Simulation summary

When lithium niobite (space group P-6m2) is calculated with r2SCAN, the shear modulus μ is 97 GPa and the elastic modulus is 243 GPa. When CaHf2ZrN4 (space group R-3m) is calculated with r2SCAN, the mass density is 9.14 g/cm^3, the decomposition energy ΔEd (compound minus competing phases) is 12 meV/atom, the cohesive energy is 6.84 eV/atom and the DOS(EF) is 0.20 per eV per atom. We ran r2SCAN on Ta5Ni35CuIn5Te4 (space group Amm2) and found that its bulk modulus K is 161 GPa. We ran r2SCAN on Ti7WN8 (space group P-43m) and found that its ΔHf is -1.71 eV/atom. When Th3HfO8 (space group Pm-3m) is calculated with r2SCAN, the magnetization M is 0.00 μB/atom. When SnIr3Te5 (space group P2/m) is calculated with r2SCAN, the volume per atom is 23.8 Å^3/atom. We ran r2SCAN on Ti4CuAu3(010) (space group Pmm2) and found that its work function Φ is 4.34 eV. When TaW2As (space group P4/nmm) is calculated with r2SCAN, the volume per atom is 16.6 Å^3/atom. We ran r2SCAN on MgHfSi2Te6 (space group R3) and found that its shear modulus μ is 12 GPa and its elastic modulus is 30 GPa. When NaAcMnWO6 (space group Pc) is calculated with r2SCAN, the shear modulus μ is 55 GPa and the elastic modulus is 144 GPa. When Mg15BePbSi15As24P8 (space group P1) is calculated with r²SCANh, the magnetization M is 0.00 μB/atom. We ran r2SCAN on γ-tellurium(IV) oxide(210) (space group P212121) and found that its E_surf is 0.40 J/m². We ran r2SCAN on Zn3Ta2O8(010) (space group C2/c) and found that its E_surf is 0.94 J/m². When Ti2Si(031) (space group Immm) is calculated with r2SCAN, the E_surf is 1.92 J/m². We ran r2SCAN on Sr6O5S (space group C2/m) and found that its shear modulus μ is 49 GPa and its elastic modulus is 123 GPa. We ran r2SCAN on Co8Pt16BP3 (space group P4/mmm) and found that its ΔHf is -0.24 eV/atom.